Crystal, Symmetry, System, Functional, Remark, Result
AlGa3P4, "P-43m, No. 215", "Zr replacing Ga (Zr_Ga), atomically ordered alloy", HSE, less sure for a partly filled d or f shell; a charge may not be stable; this method missed its lab check, transition level ε(1-/0) measured from the VBM 2.21 eV; transition level ε(1-/0) measured down from the CBM 0.08 eV
a-In-Zn-O (cation ratio In:Zn = 1:2), -, "O atom (neighbours Zn at 1.94 Å (which has 4 O), Zn at 1.98 Å (4 O), Zn at 2.02 Å (4 O), In at 2.13 Å (4 O); 2.59 Å from the defect) at an O vacancy holding two H (charge 0; as two H on metals; the missing O was bonded to 1 In and 3 Zn; nearest metals Zn at 1.8 Å, In at 1.8 Å, Zn at 2.2 Å, Zn at 2.7 Å and In at 3.2 Å)", HSE06 on r2SCAN geometries, such values missed their lab check; a learned potential made the glass, ¹⁷O quadrupolar coupling constant C_Q -3.31 MHz; electric field gradient asymmetry parameter 0.42
"H-covered NbN(100) at a coverage of 10.3 H atoms/nm², starting from the clean surface", -, 0.78 nm² surface cell, r2SCAN+rVV10, "a rebuilt layer, which a real surface needn't reach; from a provisional projection", bond-averaged ICOHP before surface treatment for the retained back bonds to niobium of a raised surface nitrogen atom binding 3 added H -3.48 eV; mean ICOHP per surviving N–Nb back bond on the modified surface (lifted surface N bonded to 3 of the added H atoms) -3.15 eV
monoclinic HfO2, -, "Sc–Sc complex (Sc_Hf–Sc_Hf), charge -1, spin 1/2, about C1 symmetry, nucleus: O with 2 Hf at 2.03 to 2.11 Å and 1 Sc at 2.06 Å, 2.81 Å from the atom with the most spin", r2SCAN on HSE06 geometries, this charge is never the stable one; in a test radical the isotropic part was over 25% off the all-electron value, isotropic ¹⁷O HFCC -10.3 MHz; ¹⁷O anisotropic HFCC A_aniso (A∥ = A_iso + 2A_aniso) -9.52 MHz
reaction HI* → H* + I* on Ru(0001) precovered with 2.5 acac per nm², -, "1.59 nm² cell, acac: acetylacetonate", harmonic transition-state theory on optB88-vdW//rev-vdW-DF2, "the same calculation in rev-vdW-DF2 missed its lab check on clean surfaces' barriers; an adsorbed state may be short-lived; only a state on top of the layer, and a chemisorbed one may have been missed; the layer rearranges into a higher form than its reference, and a lower one may exist; a lower path, on which other bonds change too, may exist; the saddle is mainly another motion than the bond's breaking", log10 of the forward rate coefficient in s⁻¹ at 200 °C 7.5; log10 of the forward rate coefficient in s⁻¹ at 300 °C 8.4; log10 of the forward rate coefficient in s⁻¹ at 400 °C 9.0
a-In-Ga-O (cation ratio In:Ga = 2:1), -, "O atom (bonded to 3 In; 3.66 Å from the defect) at interstitial H (charge +1; as a hydroxyl; nearest metals In at 2.6 Å, In at 2.8 Å, In at 2.8 Å, Ga at 3.3 Å and In at 3.6 Å)", LAK on r2SCAN geometries, "such values missed their lab check; a learned potential made the glass; the sign means little, as η is near 1", ¹⁷O quadrupolar coupling constant C_Q 2.94 MHz
beta-Ga2O3, -, "vacancy–Ca complex (V_Ga–Ca_Ga), first Ga site 4-coordinate by O, mean 1.84 Å, second Ga site 6-coordinate by O, mean 2.00 Å, spin-only moments 1 μB (charge +1) and 2 μB (charge 0)", r²SCAN, "the same atoms are lower as another defect; the spin is unsure; may be a broken-symmetry spin state; the carrier's state changes on the way, so the curve is extrapolated; the carrier changes its orbital on the way; from an extrapolated curve; such barriers missed their lab check, and real ones can be far lower", classical barrier for electron capture at charge state +1 (configuration-coordinate diagram) 0.95 eV; Marcus barrier for electron capture in charge state +1 0.87 eV
2-atom titanium cluster supported on the bare (10-10) surface of wurtzite ZnO, -, "lowest energy found, reactions with the surface allowed", r2SCAN+rVV10, "may include a change of the surface itself; an atom lies within the surface; it reacts with the surface, and a lower structure may well be missing", shortest intracluster Ti–Ti distance 3.28 Å; total Hirshfeld spin moment of the cluster 0.0 Bohr magnetons